Sr2MnPd3Ge4 (space group P-4m2, #115) | DFT-r2SCAN | Sr 4d PDOS at E_F (states/eV/Sr atom): 0.34 | Mn 3d PDOS at E_F (states/eV/Mn atom): 0.39 | Pd 4d PDOS at E_F (states/eV/Pd atom): 0.25 | Ge 4s PDOS at E_F (states/eV/Ge atom): 0.043 | Ge 4p PDOS at E_F (states/eV/Ge atom): 0.46
MnRhIrGa (space group F-43m) | DFT-r2SCAN | absorption cross section per unit volume of a small sphere in water from 400 to 700 nm: 12 μm²/μm³ | absorption cross section per unit volume of a small sphere in water from 700 to 1350 nm: 5.6 μm²/μm³
La2YCu2Al7 (space group R-3m, #166) | DFT-r2SCAN | real part of the dielectric constant at a wavelength of 633 nm: -2.1 | imaginary part of the dielectric constant at a wavelength of 633 nm: 34
NaTl2RuF6 (space group Fm-3m, #225) | DFT-HSE06 | computed E_g^dir: 2.72 eV
MgGaAs (space group Cmcm) | DFT-r2SCAN | Ga–Ga nearest-neighbor distance: 2.46 Å | distance between the nearest gallium and arsenic atoms: 2.53 Å | distance between the nearest magnesium and arsenic atoms: 2.68 Å
YScMg (space group I4mm, #107) | DFT-r2SCAN | volume scaling exponent of the magnetic moment: 0.01 | bulk modulus under hydrostatic loading: 46.2 GPa
CaMg2Al (space group Cmcm) | DFT-r2SCAN | L*: 88 | a* coordinate in CIELAB color space: -2 | b* (CIELAB color): 1 | chroma C*: 2
Ti4O3N (space group Pm-3m, #221) | DFT-r2SCAN | distance between the nearest titanium and nitrogen atoms: 2.13 Å | distance between the nearest titanium and oxygen atoms: 2.13 Å